Calculated properties

We ran r2SCAN on HSE06 geometries on iron in an interstitial position (Feᵢ) in alpha-GaN (charge +3, spin 5/2, about C3v symmetry, nucleus: Ga with 4 N at 1.84 to 2.15 Å and 1 Fe at 2.43 Å, 2.43 Å from the atom with the most spin, mean of 3 alike) (remark: the isotropic part lacks core polarization; in a test radical the isotropic part was over 25% off the all-electron value) and found that its isotropic hf interaction constant a of ⁶⁹Ga is -19.7 MHz and its anisotropic part (A∥ − a_iso)/2 of the ⁶⁹Ga hyperfine interaction is -0.54 MHz.